First-principles data

Q: What does transition-state theory on CCSD(T)//PBE0-D3(BJ) give for the gas-phase reaction AlH2(OMe) → AlH + MeOH (remark: not checked against measurements)?
A: The log10 of the high-pressure rate constant in s⁻¹ (200 °C) is -19.3, the log10 of the high-pressure rate constant in s⁻¹ (300 °C) is -13.5 and the log10 of the high-pressure rate constant in s⁻¹ (400 °C) is -9.5.

Q: What does transition-state theory on ωB97M-V//PBE0-D3(BJ) give for the gas-phase reaction SnMe3(nPr) → SnHMe3 + propene (remark: not checked against measurements)?
A: The log10 of the high-pressure rate constant in s⁻¹ (200 °C) is -21.7, the log10 of the high-pressure rate constant in s⁻¹ (300 °C) is -15.5 and the log10 of the high-pressure rate constant in s⁻¹ (400 °C) is -11.2.

Task: estimate the transition-state theory on ωB97M-V//PBE0-D3(BJ) result for the gas-phase reaction SiH3(StBu) → SiH3(SH) + Me2C=CH2 (remark: not checked against measurements).
Answer: log10 of the high-pressure rate constant in s⁻¹ (200 °C) -10.8, log10 of the high-pressure rate constant in s⁻¹ (300 °C) -6.4 and log10 of the high-pressure rate constant in s⁻¹ (400 °C) -3.4

Task: estimate the transition-state theory on CCSD(T)//PBE0-D3(BJ) result for the gas-phase reaction Ge(OiPr)2 → GeH(OiPr) + Me2CO (remark: not checked against measurements; the saddle lies below the separated products).
Answer: log10 of the high-pressure rate constant in s⁻¹ (200 °C) -2.2, log10 of the high-pressure rate constant in s⁻¹ (300 °C) 0.6 and log10 of the high-pressure rate constant in s⁻¹ (400 °C) 2.5